Calculated properties

oxygen interstitial (O_i) in a-In-Ga-Zn-O with In:Ga:Zn = 10:1:1, charge -2, as an oxide ion, with O bonded to Ga at 1.93 Å, In at 2.06 Å, In at 2.09 Å by r2SCAN (remark: a learned potential made the glass) => highest harmonic wavenumber of the defect with the host atoms frozen 631 cm⁻¹, Bader charge on that O atom -1.33 e
amorphous SiO2 with 4.1 OH per nm², etch step (*O)2SiF2 + HF(g) + HF(g) → (*O)SiF3 + *OH + HF(g) (HF breaking the Si-O back bond, with a second HF as the proton's relay; once the site has reacted with 1 HF), at a site where one Si atom starts bonded to F at 1.57, F at 1.58, O at 1.59, O at 1.61 Å, 1.45 nm² cell by r2SCAN+rVV10 (remark: one patch of a glass that a learned potential made; one site of one small amorphous model; the surface is metastable, as it has a lower form) => change in zero-point energy from the adsorbed state to the transition state -0.08 eV, zero-point energy correction to the transition-state energy, relative to the separated reactants 0.07 eV, zero-point contribution to E_coads of both molecules before reaction 0.14 eV, change in zero-point energy from the separated reactants to the separated products 0.09 eV